DFT results

| Crystal | Symmetry | Case | Method | Result |
|---|---|---|---|---|
| Hf2NbO8Zr | Amm2 | +4.5% shear strain between [001] and [010] | PET-OMat-S (machine-learned potential) | energy relative to the unstrained cell 1.579 meV/atom; shear stress 0.795 GPa |
| AlN | - | -1.5% uniaxial strain along [11-20] | PBE | energy relative to the unstrained cell 2.467 meV/atom; uniaxial stress, positive in tension -4.884 GPa |
| RuRh | R-3m | -2.25% biaxial strain in the (11-20) plane, other dimensions held | PET-OMat-S (machine-learned potential) | energy relative to the unstrained cell 31.60 meV/atom; mean in-plane stress, positive in tension -17.23 GPa |
| Mn2PdZn | P4/mmm | +1% biaxial strain in the (001) plane | PET-OMat-S (machine-learned potential) | energy relative to the unstrained cell 0.917 meV/atom; mean in-plane stress, positive in tension 1.004 GPa |
| AgCuMn2Sb2 | P-4m2 | +1.5% biaxial strain in the (001) plane | MACE-MPA-0 (machine-learned potential) | energy relative to the unstrained cell 1.648 meV/atom; mean in-plane stress, positive in tension 0.911 GPa |
| AgBr6Cs2Sb double perovskite | - | -3% biaxial strain in the (001) plane, other dimensions held | LDA | energy relative to the unstrained cell 17.70 meV/atom; mean in-plane stress, positive in tension -3.194 GPa |
| AlGa2O6Sc | R3 | -3% biaxial strain in the (0001) plane | CHGNet 0.3.0 (machine-learned potential) | energy relative to the unstrained cell 22.59 meV/atom; mean in-plane stress, positive in tension -12.24 GPa |
| MoO12Te3 | R-3 | +1% biaxial strain in the (0001) plane | PET-OMat-S (machine-learned potential) | energy relative to the unstrained cell 1.548 meV/atom; mean in-plane stress, positive in tension 1.909 GPa |
| ordered AlP0.5As0.5 | P-4m2 | +2.4% biaxial strain in the (001) plane | optB86b-vdW | energy relative to the unstrained cell 8.535 meV/atom; mean in-plane stress, positive in tension 2.580 GPa |
| wurtzite CdSe | P63mc | -2% uniaxial strain along [0001] | rev-vdW-DF2 | energy relative to the unstrained cell 1.976 meV/atom; uniaxial stress, positive in tension -1.035 GPa |
| Ba2TiSnO6 | P4/mmm | +1% biaxial strain in the (110) plane | MACE-MPA-0 (machine-learned potential) | energy relative to the unstrained cell 2.309 meV/atom; mean in-plane stress, positive in tension 2.623 GPa |
| HfPtS2Te2 | - | 2D slab, -0.75% uniaxial strain along a shortest lattice vector | PET-OMat-S (machine-learned potential) | energy relative to the unstrained cell 0.469 meV/atom; uniaxial stress, positive in tension -0.499 N/m |
| CsY2CAs | P4mm | -0.5% biaxial strain in the (001) plane | PET-MAD-S 1.6 (machine-learned potential) | energy relative to the unstrained cell 0.560 meV/atom; mean in-plane stress, positive in tension -0.518 GPa |
| cubic BaO3Ti | Pm-3m | +1.5% biaxial strain in the (110) plane | CHGNet 0.3.0 (machine-learned potential) | energy relative to the unstrained cell 5.515 meV/atom; mean in-plane stress, positive in tension 4.378 GPa |
| NbTaTi2W4 | P2/m | +0.75% uniaxial strain along [100] | PET-OMat-S (machine-learned potential) | energy relative to the unstrained cell 0.438 meV/atom; uniaxial stress, positive in tension 1.105 GPa |
| Si2Sn | I-4m2 | -0.75% biaxial strain in the (001) plane | PBEsol | energy relative to the unstrained cell 1.051 meV/atom; mean in-plane stress, positive in tension -0.919 GPa |